Calculated properties

## 2% biaxially stretched free-standing 2H-WSe2 monolayer containing one tungsten monovacancy
r2SCAN+rVV10 results
remark: such values missed their lab check
transition level above valence band (-1/-2): 1.75 eV
transition level below conduction band (-1/-2): -0.29 eV
transition level relative to the vacuum level (-1/-2): -3.69 eV

## BaSn3 (space group P63/mmc), r2SCAN structure
HSE06 + Boltzmann transport with a constant mean free path results
remark: the same calculation in r2SCAN missed its lab check; so anisotropic that a polycrystal's value can lie far from the mean
apparent carrier density from the size of the mean Hall coefficient at 295 K: 1.21 ×10²² cm⁻³

## In-Ga-Zn oxide (amorphous, 3:1:1 metal atomic ratio), O atom (bonded to 2 Ga and 1 Zn; 3.70 Å from the defect) at interstitial H (charge -1; as a hydroxyl; nearest metals Ga at 2.5 Å, In at 2.7 Å, In at 3.0 Å, In at 3.0 Å and In at 3.3 Å)
LAK on r2SCAN geometries results
remark: such values missed their lab check; a learned potential made the glass; it may ionize in a larger cell; metals trap two of the electrons, and in HSE06 such forms are almost never as stable as charge +1; includes a lasting rearrangement of the glass
quadrupole coupling C_Q of ¹⁷O: 4.57 MHz

## perovskite NaTaO3, (001) film at +1% biaxial strain, space group P21/m
r2SCAN+rVV10 results
remark: not checked against measurements
effective coordination number of Ta: 6
largest displacement of Ta from its ideal site: 0.00 Å
largest displacement of O from its ideal site: 0.43 Å